Calculated properties

Within BEEF-vdW, WFeMo8 in P-1 (remark: not the ground state) is found to have a DOS within ~0.2 eV of EF of 0.695 states/eV per atom, a spin polarisation in the vicinity of the Fermi level of 9.78 % and a largest single-site spin moment (m_max) of 2.460 μB. Within r2SCAN meta-GGA, Ni2LiSi in Fm-3m is found to have a DOS within ~0.2 eV of EF of 0.569 states/eV per atom, an avg. Fermi velocity vF of 5.150 10⁵ m/s, a polarization-averaged intraband plasma energy of 6.986 eV and a directionally averaged resistivity–mean free path product of 6.298 10⁻¹⁶ Ω m². SnGa2Ni2 in P-3m1 (under biaxial strain of -4.5% in the (0001) plane) was studied in HSE03, where its DOS within ~0.2 eV of EF equals 0.234 states/eV per atom, its elastic strain energy equals 46.36 meV/atom and its mean in-plane stress (negative in compression) equals -10.27 GPa. W3Ru2C2N3 in P-6m2 was studied in HSE06 hybrid DFT, where its DOS within ~0.2 eV of EF equals 0.237 states/eV per atom, its spin polarisation in the vicinity of the Fermi level equals -24.04 % and its largest single-site spin moment (m_max) equals 1.233 μB. AuLaGe2 in R-3m was studied in GGA-PBEsol, where its DOS within ~0.2 eV of EF equals 0.251 states/eV per atom, its avg. Fermi velocity vF equals 5.434 10⁵ m/s, its Voigt–Reuss–Hill shear modulus equals 35.63 GPa, its aggregate Young's modulus Y (VRH) equals 94.72 GPa, its elastic constant C11 equals 162.5 GPa and its elastic constant C12 equals 72.84 GPa. Within DFT-LDA, Ga4Zn3Y in P4/mmm is found to have a DOS within ~0.2 eV of EF of 0.178 states/eV per atom. Within HSE06 hybrid DFT, RuTa3N4 in P-3m1 is found to have a DOS within ~0.2 eV of EF of 0.555 states/eV per atom. TcPd2PtO6 in Cmmm was studied in DFT-LDA, where its DOS within ~0.2 eV of EF equals 0.627 states/eV per atom. Ir2YGeP in I4mm was studied in DFT-LDA, where its DOS within ~0.2 eV of EF equals 0.365 states/eV per atom. Within WC, Cu2Pd3Mg in P-3m1 is found to have a DOS within ~0.2 eV of EF of 0.222 states/eV per atom. Ru5Ni in P-6m2 (+2.4% uniaxial strain along [1-100]) was studied in r²SCAN+rVV10, where its DOS within ~0.2 eV of EF equals 0.910 states/eV per atom, its elastic strain energy equals 10.30 meV/atom and its uniaxial tensile stress (negative in compression) equals 10.51 GPa. Rh2SrB2N in I4/mmm was studied in optPBE-vdW, where its DOS within ~0.2 eV of EF equals 0.257 states/eV per atom, its Voigt–Reuss–Hill shear modulus equals 67.71 GPa, its aggregate Young's modulus Y (VRH) equals 179.2 GPa, its elastic constant C11 equals 214.9 GPa, its elastic constant C12 equals 162.9 GPa and its elastic constant C13 equals 116.0 GPa. Ir5Re in Cmmm (under biaxial strain of +3% in the (001) plane) was studied in WC, where its DOS within ~0.2 eV of EF equals 0.817 states/eV per atom. TiRh2 in P63/mmc was studied in GGA-PBEsol, where its DOS within ~0.2 eV of EF equals 0.581 states/eV per atom, its polarization-averaged intraband plasma energy equals 3.990 eV, its ħω_p,ab equals 3.279 eV, its intraband plasma frequency ωp (E ∥ c) equals 5.125 eV, its directionally averaged resistivity–mean free path product equals 13.50 10⁻¹⁶ Ω m² and its in-plane ρλ product equals 21.34 10⁻¹⁶ Ω m². Within r²SCAN+SOC, IrV2C in R-3m is found to have a DOS within ~0.2 eV of EF of 0.678 states/eV per atom and an avg. Fermi velocity vF of 3.462 10⁵ m/s. Within OFR2, Cu3AsS4 in P-43m (+2% uniaxial deformation along [110], cell otherwise fixed) is found to have a DOS within ~0.2 eV of EF of 0.349 states/eV per atom, an elastic strain energy of 2.512 meV/atom and a uniaxial tensile stress (negative in compression) of 2.317 GPa. AuTa3 in Cmmm was studied in GGA-PBEsol, where its DOS within ~0.2 eV of EF equals 0.796 states/eV per atom, its avg. Fermi velocity vF equals 4.032 10⁵ m/s, its Voigt–Reuss–Hill shear modulus equals 64.67 GPa, its aggregate Young's modulus Y (VRH) equals 176.0 GPa, its Poisson's ratio (Hill) equals 0.361 and its longitudinal wave velocity of the polycrystalline aggregate equals 4.098 km/s. Al2AgSc3 in P4/mmm was studied in HISS (remark: doubtful: it relaxed to a cell whose proportions differ from the given one's by over 8%), where its DOS within ~0.2 eV of EF equals 0.462 states/eV per atom. Al3RuFe2 in P4/mmm was studied in HSE06 hybrid DFT (remark: doubtful: it relaxed to a cell whose proportions differ from the given one's by over 8%), where its DOS within ~0.2 eV of EF equals 0.314 states/eV per atom, its spin polarisation in the vicinity of the Fermi level equals -22.85 % and its largest single-site spin moment (m_max) equals 2.751 μB. Within HISS, MoVGe4 in C2/m is found to have a DOS within ~0.2 eV of EF of 0.284 states/eV per atom. ordered Hf0.25Zr0.5Ti0.25N in Pmm2 was studied in HSE06 hybrid DFT, where its DOS within ~0.2 eV of EF equals 0.208 states/eV per atom. Within GGA-PBEsol, In2AlP3 in P-3m1 (-3% biaxial strain in the (0001) plane) is found to have a DOS within ~0.2 eV of EF of 0.483 states/eV per atom, a polarization-averaged intraband plasma energy of 5.708 eV, a ħω_p,ab of 5.803 eV, an intraband plasma frequency ωp (E ∥ c) of 5.515 eV, a directionally averaged resistivity–mean free path product of 11.30 10⁻¹⁶ Ω m² and an in-plane ρλ product of 10.61 10⁻¹⁶ Ω m². Pd5NiTa4 in Cmmm was studied in DFT-LDA, where its DOS within ~0.2 eV of EF equals 0.699 states/eV per atom. Ag3AuLa2 in Pmm2 (under 1 GPa pressure) was studied in HSE06 hybrid DFT, where its DOS within ~0.2 eV of EF equals 0.634 states/eV per atom.